First-principles data

monoclinic TaNb$_{4}$Ru$_{5}$ (No. 10), +0.8% uniaxial strain parallel to [001] | r2SCAN (remark: doubtful) | strain energy per atom: 0.614 meV/atom
Sr3Zn4Si2 (C2/m), +2.25% biaxial strain in the (001) plane | SevenNet-0 (machine-learned potential) | strain energy per atom: 4.743 meV/atom | mean biaxial stress (tension positive): 1.327 GPa
AuZn5 (P21/m), -0.75% biaxial strain in the (010) plane | PET-OMat-S (machine-learned potential) | strain energy per atom: 0.441 meV/atom | mean biaxial stress (tension positive): -0.585 GPa
rhombohedral CuInSn$_{6}$ (No. 148), uniaxial strain ∥ [1-100]: -3.6%, transverse dimensions constant | PET-MAD-S 1.6 (machine-learned potential) (remark: doubtful: it relaxed to a cell whose proportions differ from the given one's by over 8%) | strain energy per atom: 7.024 meV/atom | uniaxial stress (tension positive): -2.590 GPa
rhombohedral Hg$_{2}$Zn$_{2}$S$_{3}$Te (No. 160), (11-20) biaxial strain, ε = +0.5% | PBEsol | strain energy per atom: 0.224 meV/atom | mean biaxial stress (tension positive): 0.405 GPa
trigonal MgHg$_{7}$S$_{4}$Se$_{4}$ (No. 156), +2.4% biaxial strain parallel to (11-20), zero out-of-plane strain | r2SCAN | strain energy per atom: 10.83 meV/atom | mean biaxial stress (tension positive): 2.557 GPa
tetragonal Sr$_{2}$Sc$_{2}$O$_{5}$ (No. 123), -2.25% biaxial strain parallel to (100), zero out-of-plane strain | r2SCAN | strain energy per atom: 11.62 meV/atom | mean biaxial stress (tension positive): -6.059 GPa
hexagonal CrIr$_{3}$ (No. 194), uniaxial strain ∥ [0001]: +2.25%, transverse dimensions constant | SevenNet-l3i5 (machine-learned potential) | strain energy per atom: 10.13 meV/atom | uniaxial stress (tension positive): 10.21 GPa
orthorhombic Mn$_{3}$P (No. 63), -0.8% uniaxial strain parallel to [010] | MACE-MPA-0 (machine-learned potential) | strain energy per atom: 0.534 meV/atom | uniaxial stress (tension positive): -1.850 GPa
triclinic PdInF$_{6}$ (No. 2), +1.2% uniaxial strain parallel to [100] | PBEsol | strain energy per atom: -0.198 meV/atom | uniaxial stress (tension positive): 0.202 GPa
coesite (SiO$_{2}$), (100) biaxial strain, ε = +1% | non-SCC DFTB (tight binding) | strain energy per atom: 1.306 meV/atom | mean biaxial stress (tension positive): 1.971 GPa
rhombohedral In$_{2}$Al$_{5}$As$_{4}$Sb$_{3}$ (No. 160), +0.75% uniaxial strain parallel to [0001] | r2SCAN | strain energy per atom: 0.530 meV/atom | uniaxial stress (tension positive): 0.827 GPa